Calculated properties

Q: What does r2SCAN ΔSCF on r2SCAN+rVV10 geometries give for a C atom (bonded to H and 2 C; one of 5 alike) of intact adsorbed benzaldehyde on amorphous HfO2 with 6.7 OH groups/nm² (surface concentration Γ = 0.84 nm⁻²) (remark: not checked against measurements; one small patch, and a learned potential made the glass)?
A: The initial-state part of the C 1s shift (relative to C bonded to H and 2 C in gaseous benzaldehyde, a mean over 5 such atoms) is 0.43 eV.

Q: What does r2SCAN ΔSCF on r2SCAN+rVV10 geometries give for a C atom (in C7H13N2Ti; bonded to H, 2 C and Ti; one of 5 alike) of the adsorbed product of the step N-Ti(C5H5)(NMe2)2* + NH3 → N-Ti(C5H5)(NH2)(NMe2)* + HNMe2 (earlier: TiCp(NMe2)3 binds at N-H and loses NMe2 as HNMe2) on (111)-oriented TiN with one NH on every N site of the next growth layer (surface concentration Γ = 1.08 nm⁻²) (remark: not checked against measurements; an idealized termination; the product may have lower forms)?
A: The initial-state part of the C 1s shift (relative to C bonded to H, 2 C and Ti in gaseous TiCp(NMe2)3, after adding the adsorbate-free surface's work function) is -0.28 eV.

Q: What does r2SCAN ΔSCF on r2SCAN+rVV10 geometries give for a C atom (in C5MoO5; bonded to O and Mo, and to N of the surface; C-O 1.27 Å, C-Mo 2.06 Å, C-surface N 1.44 Å) of reacted Mo(CO)6 (split into C5MoO5 (on N and Si) and CO (on N and Si)) on beta-Si3N4 (0001) (clean surface) (surface concentration Γ = 0.67 nm⁻²) (remark: not checked against measurements; the surface is metastable, as it has a lower form; other products may be lower)?
A: The initial-state part of the C 1s shift (relative to C bonded to O and Mo in gaseous hexacarbonylmolybdenum) is 1.25 eV.

Q: What does r2SCAN ΔSCF on r2SCAN+rVV10 geometries give for a C atom (bonded to H, O and 2 C) of intact adsorbed iPrOH on Cu2O(111) (clean surface) (surface concentration Γ = 0.81 nm⁻²) (remark: not checked against measurements; another termination may be more stable; the surface is metastable, as it has a lower form; includes a rearrangement of the slab)?
A: The initial-state part of the C 1s shift (relative to C bonded to H, O and 2 C in gaseous iPrOH) is 1.62 eV.